DFT results

Q: What does DFT (PBEsol) give for BiInNi₃ [No. 187]?
A: The volume is 16.0 Å³ per atom.

Q: What does r²SCAN+D3(BJ)-ATM give for the (112̄0) face of ordered Rb₀.₅K₂.₅P [No. 156] (8.5 Å slab)?
A: The ionization potential is 2.11 eV.

Q: What does r2SCAN meta-GGA give for the (010) face of Pb₅SSe₃Te [No. 8] (4.3 Å slab)?
A: The surface energy is 0.22 J/m².

Task: estimate the r2SCAN meta-GGA result for Sr2Y2Au2SeS5 [Pm].
Answer: formation energy -1.77 eV per atom

Q: What does DFT (PBEsol) give for the (112̄0) face of NiPtHf₂Si₂ [No. 160] (10.4 Å slab)?
A: The surface energy is 2.34 J/m².

Q: What does r2SCAN meta-GGA give for Zn substituting for Ga in NiGa4Al [I4/mcm] (1 in 16)?
A: The lattice constant a is 6.212 Å, the lattice constant c is 9.632 Å, the mean distance from the doped site to its 9 nearest neighbours is 2.689 Å and the change in volume per atom is -0.441 %.

Task: estimate the HSE06 hybrid DFT result for Pb₇S₆Te [No. 166].
Answer: formation energy -0.55 eV per atom

Q: What does HSE06 hybrid DFT give for the (010) face of AlInPSb [No. 9] (8.5 Å slab)?
A: The calculated band gap is 1.68 eV.

Task: estimate the r²SCAN+rVV10 result for the point defect Ag(Zr) in K2NiF4-type ZrBa₂O₄ (substituted fraction x = 1/5).
Answer: net spin moment of the cell 1 μB and largest spin moment on one atom 0.370 μB

Task: estimate the EV93 result for the point defect Cr(Sn) in 2H-SnS₂ (substituted fraction x = 1/9).
Answer: largest spin moment on one atom 2.711 μB

Task: estimate the HSE06 hybrid DFT result for Fr2Tl3I5 [C2/m].
Answer: formation energy -1.15 eV per atom

Task: estimate the PET-OMAD-S (machine-learned potential) result for WRu2Ga [P4/mmm].
Answer: lowest optical phonon at the zone centre (negative if imaginary) 151.0 cm⁻¹